First-principles data

[r²SCAN] cubic calcium gallium nitride Ca3GaN(100) (Pm-3m, no. 221): surface energy = 0.69 J/m2
[r²SCAN] orthorhombic zinc antimonide ZnSb2(201) (Pna21, no. 33): surface energy = 0.46 J/m2
[r2SCAN+rVV10] tetragonal ordered Hf0.5Ti2.5Te(110) (P-4m2, no. 115): surface energy = 1.39 J/m2
[r²SCAN] monoclinic cesium bismuth vanadium oxide Cs3Bi2V3O12(130) (C2/c, no. 15): surface energy = 0.37 J/m2
[r²SCAN] tetragonal ordered IrGa0.75Al0.25(001) (P4/mmm, no. 123): surface energy = 1.44 J/m2
[r²SCAN] rhombohedral scandium vanadium molybdenum carbide Sc2VMoC4(01-15) (R-3m, no. 166): surface energy = 1.60 J/m2
[r²SCAN] tetragonal tantalum beryllium boride TaBeB(112) (I-4m2, no. 119): surface energy = 3.66 J/m2
[r²SCAN] rhombohedral tungsten nitride W3N(11-20) (R-3c, no. 167): surface energy = 2.72 J/m2
[r2SCAN+rVV10] cubic calcium lead telluride Ca3PbTe4(310) (Pm-3m, no. 221): surface energy = 0.54 J/m2
[r2SCAN+rVV10] orthorhombic sodium beryllium boride NaBeB4(110) (Cmcm, no. 63): surface energy = 1.05 J/m2
[r²SCAN] hexagonal Sc2SiBSe(10-13) (P-6m2, no. 187): surface energy = 1.39 J/m2
[r²SCAN] rhombohedral CdGa4As4S(11-23) (R3m, no. 160) (remark: may be polar): surface energy = 0.81 J/m2
[PBEsol] tetragonal Ta-Nb-Re compound Ta2Nb2Re3(001) (I4/mmm, no. 139): surface energy = 3.53 J/m2
[PBEsol] Zr2N (P42/mnm), (310) surface: surface energy = 2.31 J/m2
[r²SCAN] tetragonal potassium zinc tin germanide K4Zn2Sn12Ge9(210) (P42/mmc, no. 131) (remark: may be polar): surface energy = 0.67 J/m2
[r2SCAN+rVV10] orthorhombic La2Ac4O6Te3(011) (Fmmm, no. 69): surface energy = 0.97 J/m2
[PBEsol] tetragonal tantalum nickel boride TaNi2B2(103) (I4/mmm, no. 139), no spin: surface energy = 3.04 J/m2
[r²SCAN] hexagonal Sr-Co-Al compound SrCo2Al9(20-21) (P6/mmm, no. 191), no spin: surface energy = 1.41 J/m2
[r²SCAN] Na2CaCrRe2B9P15 (Cm), (001) surface, no spin: surface energy = 0.88 J/m2
[r²SCAN] hexagonal vanadium tungsten nitride V3WN4(40-41) (P-6m2, no. 187): surface energy = 2.99 J/m2
[r²SCAN] orthorhombic beryllium cadmium arsenide BeCdAs4(131) (F222, no. 22) (remark: may be polar): surface energy = 0.55 J/m2
[r2SCAN+rVV10] delta-GeS2(100): surface energy = 0.60 J/m2
[r2SCAN+rVV10] InSn2Se4 (R-3m), (0001) surface: surface energy = 0.17 J/m2
[r2SCAN+rVV10] cubic Zr-Tc-Zn compound ZrTc2Zn(100) (Fm-3m, no. 225): surface energy = 1.82 J/m2
[PBEsol] tetragonal molybdenum technetium silicide MoTc2Si(001) (P4/mmm, no. 123): surface energy = 2.60 J/m2
[r²SCAN] tetragonal Pt2OS(211) (P-4m2, no. 115) (remark: may be polar): surface energy = 1.50 J/m2
[r2SCAN+rVV10] hexagonal Ti3Ru3P2S(10-10) (P-6, no. 174): surface energy = 2.15 J/m2
[r²SCAN] trigonal Ca-Sn compound CaSn5(10-11) (P-3m1, no. 164): surface energy = 0.39 J/m2
[r²SCAN] tetragonal hafnium aluminum silicide Hf2Al5Si(111) (P-4m2, no. 115): surface energy = 1.70 J/m2
[r2SCAN+rVV10] tetragonal silver zinc indium telluride AgZn2InTe4(110) (I-4, no. 82): surface energy = 0.49 J/m2
[r²SCAN] cubic vanadium iridium silicide V6IrSi(311) (F4132, no. 210): surface energy = 3.02 J/m2
[r²SCAN] orthorhombic Gd-Re-Co compound GdReCo(001) (Imma, no. 74): surface energy = 1.98 J/m2